Computed values

compound; symmetry; system; theory; remark; result
Ba2Zn2Ge; C2/c; -; GGA-PBEsol; doubtful; N(E) within ~0.2 eV of EF 0.673 states/eV per atom
Sr2CdGeN; P21/m; -; GGA-PBEsol; -; N(E) within ~0.2 eV of EF 0.452 states/eV per atom
Pb4ZnS5; I4; with the lattice vectors of Pb4CdS5; HSE06 hybrid DFT; -; effective mass of electrons 0.28 m_0
La2Pt5Si2; P4/mmm; with the lattice vectors of Y2Pt5Si2; GGA-PBEsol; doubtful; N(E) within ~0.2 eV of EF 0.504 states/eV per atom
MnRuRhGe; F-43m; (001) plane strained biaxially by -3%, remaining dimensions unchanged; MACE-MPA-0 (machine-learned potential); -; "strain energy per atom 43.15 meV per atom; average in-plane stress (tensile positive) -17.89 GPa"
Nb2PtPd3; Pmm2; biaxial ε∥ = +1.5%, (100) plane; r2SCAN meta-GGA; -; "maximum first-shell Pt–neighbour separation r_max 2.878 angstrom; strain perpendicular to the (100) plane -1.294 %"
Mg2ZrRu4Ge; P4/mmm; -; SOGGA; -; cell volume per atom 15 A^3/atom
Cr4Mo3; C2/m; -; MS2; -; N(E) within ~0.2 eV of EF 0.678 states/eV per atom
ScTiNi4Al2; P-6m2; -; SevenNet-l3i5 (machine-learned potential); without LO-TO splitting; highest Γ-point phonon frequency 348 cm⁻¹
Ru3Ir2Cu2; R-3m; -; GGA-PBEsol; -; ΔEf 0.1 eV atom⁻¹
C6H10O6; C2; at 2 GPa; GW (G0W0 from HSE06); -; calculated bandgap energy 8.3 eV
Mo2RhAl; P4/mmm; -; MACE-MPA-0 (machine-learned potential); without LO-TO splitting; highest Γ-point phonon frequency 311 cm⁻¹
ScNb3C2P2; P3m1; uniaxial strain ε = +0.5% along [1-100]; r2SCAN meta-GGA; -; "lattice constant a 3.315 angstrom; unit-cell parameter c 11.81 angstrom; ρ_calc 6.067 g/cm^3; mean distance to the closest neighbouring atom 2.326 angstrom; minimum distance from Nb to its nearest neighbors 2.231 angstrom; maximum first-shell Nb–neighbour separation r_max 2.261 angstrom"
Ag3Sn2; C2/m; -; GGA-PBEsol; -; lowest optical-branch frequency at the BZ center (negative for an imaginary mode) -36.25 cm⁻¹
CaAuF5; P-1; -; MVS; doubtful; effective mass of electrons 4.10 m_0
Co5Ga4Al; P4/mmm; uniaxial strain ε = -0.75% along [110]; HSE12s+SOC; -; calculated bandgap energy 0.0 eV
Rb4CsH5; R-3m; -; vdW-DF2; doubtful; mh* (harmonic average over directions) 0.894 m_0
Hf6NO; P-3; +1% biaxial strain in the (0001) plane; PET-MAD-S 1.6 (machine-learned potential); -; "strain energy per atom 3.173 meV per atom; average in-plane stress (tensile positive) 2.915 GPa"
CaWF6; Fm-3m; -; PET-OMat-S (machine-learned potential); without LO-TO splitting; highest Γ-point phonon frequency 626 cm⁻¹
C4H20B4Cl2N2O6; P-1; +2.4% uniaxial strain along [010]; r2SCAN+D3(BJ); -; cell volume per atom 9 A^3/atom
Ti2Sn; P63/mmc; -; r2SCAN+rVV10; -; N(E) within ~0.2 eV of EF 0.462 states/eV per atom
TiVO4; Pmc21; -0.75% biaxial strain in the (001) plane; BLYP; -; "N(E) within ~0.4 eV of EF 0.210 states/eV per atom; spin polarization ratio near the Fermi energy 80.83 %; highest spin magnetic moment among all atomic sites 0.978 Bohr magnetons"
LiCd2InSe4; I-42m; -; GGA-PBEsol; -; "C13 35.97 GPa; C33 53.62 GPa; C44 20.90 GPa; Hill-averaged Poisson ratio 0.345; longitudinal sound speed in the polycrystalline material 3.425 km/s; aggregate shear-wave velocity VS 1.665 km/s"
Ti3MoRu2; P-3m1; -; BEEF-vdW; -; N(E) within ~0.4 eV of EF 0.795 states/eV per atom
Hf5MoCu2; I4/mmm; -; GGA-PBEsol; -; N(E) within ~0.2 eV of EF 1.074 states/eV per atom
KLiAgAs; R3m; -; DFT-LDA; doubtful: it includes the strain energy of another functional's geometry; ΔEf -0.4 eV atom⁻¹
Cu5PtNi2; I4/mmm; -; SevenNet-l3i5 (machine-learned potential); -; "G_VRH 55.02 GPa; polycrystalline Young's modulus (Hill) 148.9 GPa; C11 222.8 GPa; C12 147.3 GPa; C13 150.1 GPa; C33 191.7 GPa"
ZrPdSi; P-62m; -; PET-OMat-S (machine-learned potential); -; lowest optical-branch frequency at the BZ center (negative for an imaginary mode) 91.75 cm⁻¹
Li3NbS2Se2; Cmm2; -; HSE06 hybrid DFT; -; maximum first-shell Nb–neighbour separation r_max 2.391 angstrom
PdPt3Se8; R-3; (0001) plane strained biaxially by +2.4%, remaining dimensions unchanged; HSE06 hybrid DFT; -; calculated bandgap energy 0.0 eV
SnTe2 (tin ditelluride); Pa-3; input geometry: Pbca; DFT-LDA; -; cell volume per atom 34 A^3/atom
3R-molybdenum(IV) sulfide; -; -; DD-r2SCANH; -; calculated smallest valence-to-conduction band gap at the same k-point 2.300 eV